DFT results

Task: estimate the r2SCAN result for trigonal TiSi3TaC5 in #156.
Answer: calculated band-gap energy 0.00 eV

Task: estimate the PBEsol result for tetragonal TiCoNi2 in #123 (on the lattice of TiNi2Pd).
Answer: C12 75.13 GPa, C13 104.2 GPa, C33 219.0 GPa, C44 113.1 GPa, maximum atom-resolved spin moment 0.747 μ_B and νH 0.243

Q: What does r2SCAN give for tetragonal TiNb9 in #123?
A: The mean atomic volume is 17.9 Å3/atom.

Task: estimate the r2SCAN+D3(BJ) result for hexagonal AuCN in #183.
Answer: mean atomic volume 16.4 Å3/atom